Calculated properties

At the r²SCAN+D4 level, Li5BiS4 (space group R-3m) shows an average volume per atom of 18.1 Å3/atom. At the r²SCAN level, HfBe2 (space group P6/mmm) shows an average volume per atom of 13.1 Å3/atom. According to r²SCAN, KLuMn2Te4 (space group Cm) has an average volume per atom of 31.9 Å3/atom. At the r²SCAN level, ZrTi4Zn2 (space group I4/mmm) shows an average volume per atom of 17.2 Å3/atom.